DFT results

| Formula | Case | Functional | Remark | Result |
|---|---|---|---|---|
| F-covered amorphous HfO<sub>2</sub> (6.7 F atoms/nm²) | ligand transfer F* + SiHCl(CH3)2 → Cl* + SiHF(CH3)2, which hands Cl to a top Hf atom (originally bonded to 5 F and 1 O), cell area 1.19 nm² | HSE06-D3(BJ)//r2SCAN+rVV10 | not checked against measurements; one patch of a glass that a learned potential made; the surface is metastable, as it has a lower form | adsorption energy before reaction (negative if bound) -1.18 eV; reaction energy ΔE = E(separated products) − E(separated reactants) -0.16 eV; ΔE from separated reactants to adsorbed products, prior to desorption -0.76 eV; reaction energy of the product desorption step 0.60 eV |
| clean Si0.5Ge0.5(001)-2×1, strained to the lattice of Si (−2.0%) | reaction GeH4(g) → GeH3* + H* (dissociative adsorption) at the two atoms of one dimer (bare Ge and bare Ge), 2.36 nm² cell | RPBE//r2SCAN+rVV10 | not checked against measurements; one random arrangement of the alloy | adsorption energy before reaction (negative if bound) 0.06 eV; product energy referenced to the separated reactants -0.92 eV |
| Si(111) with a monolayer of H (one on each outermost Si atom) | etch step (*Si)3SiH + I(g) → (*Si)3Si• + HI(g) (I• taking H), in-plane cell area of 1.15 nm² | HSE06-D3(BJ)//r2SCAN+rVV10 with a CCSD(T) cluster correction | not checked against measurements; without the halogen atom's spin-orbit coupling | reactant adsorption energy (negative if bound) -0.28 eV; reaction energy ΔE<sub>r</sub> (free reactants → free products) 0.17 eV |
| clean GaP(110) | reaction Mg(C5H5)2(g) → MgC5H5* + C5H5* (dissociative adsorption; MgC5H5 goes to the Ga atom and C5H5 to the P atom) at two top atoms that surface each other across a trough (bare Ga and bare P), 1.25 nm² cell | rev-vdW-DF2//r2SCAN+rVV10 | not checked against measurements | adsorption energy before reaction (negative if bound) -0.95 eV; product energy referenced to the separated reactants -0.15 eV |
| otherwise H-terminated 4H-SiC(000-1) | reaction AlCl3(g) → AlCl2* + Cl* (dissociative adsorption) at two neighbouring top atoms (bare C and bare C), surface supercell of 0.98 nm² | rev-vdW-DF2//r2SCAN+rVV10 | not checked against measurements | adsorption energy before reaction (negative if bound) -3.24 eV |
| LiF(100) | ligand transfer F* + HCl → Cl* + HF, which hands Cl to a top Li atom (originally bonded to 5 F), cell area 1.18 nm² | RPBE//r2SCAN+rVV10 | not checked against measurements | adsorption energy before reaction (negative if bound) -0.05 eV; reaction energy ΔE = E(separated products) − E(separated reactants) 0.46 eV; ΔE from separated reactants to adsorbed products, prior to desorption 0.25 eV; reaction energy of the product desorption step 0.21 eV |
| hydroxylated (101) surface of α-cristobalite SiO<sub>2</sub>, 4.9 OH nm⁻², all single silanols | reaction O-MoCl4* + iPrOH → O-MoCl3(OiPr)* + HCl (co-reactant's ligand exchange; following O-H* + MoCl5 → O-MoCl4* + HCl; the grafted Mo is bonded to one O of the surface), surface supercell of 1.63 nm² | HSE06-D3(BJ)//r2SCAN+rVV10 with a ωB97M-V cluster correction | not checked against measurements | adsorption energy before reaction (negative if bound) -1.15 eV; net reaction energy including product desorption, from separated reactants to separated products 0.03 eV; energy of the adsorbed products relative to the separated reactants, before desorption -0.25 eV; E<sub>des</sub> (product) 0.29 eV |
| Ge(110) surface with its remaining dangling bonds terminated by H | reaction Al(CH3)3(g) → Al(CH3)2* + CH3* (dissociative adsorption) at two bonded surface atoms (bare Ge and bare Ge), surface supercell of 1.36 nm² | r2SCAN+rVV10 | not checked against measurements | adsorption energy before reaction (negative if bound) -0.73 eV; product energy referenced to the separated reactants -1.91 eV |
| bare surface of amorphous InGaZnO<sub>4</sub> | reaction MoO2Cl2 → MoO2Cl* + Cl* (dissociative adsorption), simulation cell of area 1.16 nm² | rev-vdW-DF2//r2SCAN+rVV10 | not checked against measurements; one patch of a glass that a learned potential made | reactant adsorption energy (negative if bound) -2.52 eV; final-state energy referenced to the separated reactants -2.00 eV; reaction energy (from the separated reactants to the product, at the best site found) -2.82 eV |
| hydroxylated (010) surface of β-Ga<sub>2</sub>O<sub>3</sub> with terminal and bridging OH densities of 5.8 and 5.8 nm⁻², respectively | reaction O-H* + SnCl4 → O-SnCl3* + HCl (first ligand exchange), surface supercell of 1.37 nm² | r2SCAN+rVV10 | not checked against measurements | adsorption energy before reaction (negative if bound) -1.90 eV; net reaction energy including product desorption, from separated reactants to separated products -0.46 eV; E(separated products, best site found) − E(separated reactants) -1.30 eV; energy of the adsorbed products relative to the separated reactants, before desorption -0.68 eV; E<sub>des</sub> (product) 0.22 eV |
| fluorinated anatase TiO2(101), with 5.2 terminal F and 5.2 bridging F per nm² | etch step *TiF2 + HF(g) → *TiF2-F + H (on 1 F) (HF splitting its H-F bond), 1.16 nm² cell | rev-vdW-DF2//r2SCAN+rVV10 | not checked against measurements | reactant adsorption energy (negative if bound) -0.20 eV; energy of the same dissociation (from the separated reactants to its lowest product found, which may be bonded otherwise than in the equation) 0.55 eV |
| clean GaAs(111)B-2×2 | reaction AsH3(g) → AsH2* + H* (dissociative adsorption) at two atoms of one trimer (bare As and bare As), 1.66 nm² cell | rev-vdW-DF2//r2SCAN+rVV10 | not checked against measurements | adsorption energy before reaction (negative if bound) -0.24 eV; product energy referenced to the separated reactants -0.17 eV |
| NH<sub>2</sub>/NH-terminated β-Si<sub>3</sub>N<sub>4</sub>(0001) (6.0 NH<sub>2</sub> nm⁻², 6.0 NH nm⁻²) | reaction N-Zr(C5H5)(NMe2)2* + NH3 → N-Zr(C5H5)(NH2)(NMe2)* + HNMe2 (co-reactant's ligand exchange; following N-H* + ZrCp(NMe2)3 → N-Zr(C5H5)(NMe2)2* + HNMe2; the grafted Zr is bonded to one NH of the surface), surface supercell of 1.50 nm² | RPBE//r2SCAN+rVV10 | not checked against measurements | adsorption energy before reaction (negative if bound) 0.30 eV; net reaction energy including product desorption, from separated reactants to separated products -0.26 eV; E(separated products, best site found) − E(separated reactants) -0.53 eV; energy of the adsorbed products relative to the separated reactants, before desorption 0.62 eV; E<sub>des</sub> (product) -0.88 eV |
| otherwise H-covered Si(001)-2×1 | reaction SiHCl3(g) → SiHCl2* + Cl* (dissociative adsorption; SiHCl2 goes to the Si atom and Cl to the Ga atom) at the two atoms of one dimer (bare Si and bare Ga), 2.36 nm² cell | HSE06-D3(BJ)//r2SCAN+rVV10 | not checked against measurements | adsorption energy before reaction (negative if bound) -0.58 eV |
| hydroxylated wurtzite ZnO(0001) with 5.6 bridging OH/nm² | reaction O-H* + AlCl3 → O-AlCl2* + HCl (first ligand exchange), surface supercell of 1.08 nm² | ωB97M-V//r2SCAN+rVV10 | not checked against measurements; a more strongly bound state lies off this path; the polar slab has an unscreened field | adsorption energy before reaction (negative if bound) -3.78 eV |
| fluorine-passivated α-Al<sub>2</sub>O<sub>3</sub>(0001) with 15.3 fluorine atoms per nm² | ligand transfer F* + TiCl4 → Cl* + TiFCl3, which hands Cl to a top Al atom (originally bonded to 3 O and 3 F), cell area 1.37 nm² | r2SCAN+rVV10 | not checked against measurements | adsorption energy before reaction (negative if bound) -0.34 eV; E<sub>rxn</sub> for the most stable form of the surface found, isolated reactants to isolated products 0.93 eV |
| GaN(0001) surface with spectator H adatoms away from the reaction site | reaction Mg(C5H5)2(g) + NH2* → NH(MgC5H5)* + C5H6(g) (exchange with a surface group; the two bonds swap partners) at a surface Ga atom, H coverage of 3/4 monolayer, adjacent Ga-H group, surface supercell of 1.05 nm² | r2SCAN+rVV10 | not checked against measurements; the surface rearranged as it relaxed | adsorption energy before reaction (negative if bound) -1.36 eV; net reaction energy including product desorption, from separated reactants to separated products 0.25 eV; energy of the adsorbed products relative to the separated reactants, before desorption -0.26 eV; E<sub>des</sub> (product) 0.51 eV |
| clean AlN(10-10) | reaction Al(CH3)3(g) → Al(CH3)2* + CH3* (dissociative adsorption; Al(CH3)2 goes to the N atom and CH3 to the Al atom) at two bonded surface atoms (bare Al and bare N), 1.23 nm² cell | HSE06-D3(BJ)//r2SCAN+rVV10 | not checked against measurements | adsorption energy before reaction (negative if bound) -3.25 eV; product energy referenced to the separated reactants -3.34 eV |